When a surface Co atom (bonded to 9 Co, and to Si of the adsorbate; 0.1 Å above the adsorbate-free surface's top heavy atom; one of 2 alike) beside reacted SiHMe3 (split into C3H9Si (on Co) and H (on Co)) on pristine cobalt (0001) substrate (coverage 1.19 × 10¹⁴ cm⁻²) is calculated with RPBE ΔSCF on r2SCAN+rVV10 geometries (remark: its lab check passed, but had no case like this; other products may be lower; about the mean of a spin-split line), the binding energy offset of the cobalt 2p3/2 photoemission peak from the substrate's own peak is -0.17 eV.